NaGeP (R3m) by HSE => calculated minimum direct band gap 2.23 eV, calculated E_g (with SOC) 1.14 eV
CdAs2 (P21/c) by HSE => calculated minimum direct band gap 0.64 eV, calculated E_g (with SOC) 0.62 eV, calculated minimum direct band gap with spin-orbit coupling 0.62 eV [lab value: CdAs2 (I4122): band gap = 1.0 eV (approximate value, crystalline)]
SrF2 (Pnma) by HSE => calculated minimum direct band gap 9.42 eV, calculated E_g (with SOC) 9.40 eV
NaMnI3 (P21/m) by HSE => calculated minimum direct band gap 3.67 eV, calculated E_g (with SOC) 3.42 eV
C16H11NO3 (P-1) by HSE => calculated minimum direct band gap 1.43 eV, calculated E_g (with SOC) 1.43 eV
Li2AgUCl8 (P-1) by HSE => calculated minimum direct band gap 2.19 eV
Ce2ZrSe5 (Pnma) by HSE => calculated minimum direct band gap 1.34 eV
Cs6AgCl5 (C2/m) by HSE => calculated minimum direct band gap 3.21 eV, calculated E_g (with SOC) 3.18 eV
Na3Bi2NpTe6 (C2/m) by HSE => calculated minimum direct band gap 2.32 eV
CoRhAs6 (C2/m) by HSE => calculated minimum direct band gap 0.21 eV, calculated E_g (with SOC) 0.21 eV, calculated minimum direct band gap with spin-orbit coupling 0.21 eV
BiReO4(OH)2 (P1) by HSE => calculated minimum direct band gap 3.48 eV, calculated E_g (with SOC) 3.12 eV, calculated minimum direct band gap with spin-orbit coupling 3.14 eV
C14H12MnN6O6 (P21/c) by HSE => calculated minimum direct band gap 3.03 eV
Na2FeInO4 (P2/m) by r2SCAN+U => calculated minimum direct band gap 2.26 eV
Tl2HgPaBr6 (P1) by r2SCAN+rVV10 => calculated minimum direct band gap 1.18 eV, calculated E_g (with SOC) 0.90 eV
TlNpSe2Cl (P21/m) by HSE => calculated minimum direct band gap 1.86 eV
CsPmCdTe3 (Cmcm) by HSE (remark: 4f levels left out) => calculated minimum direct band gap 2.22 eV, calculated E_g (with SOC) 1.91 eV, calculated minimum direct band gap with spin-orbit coupling 1.98 eV